ScSeBr (Pmmn, orthorhombic) by HSE06+D3 => calculated electronic band gap 2.2 eV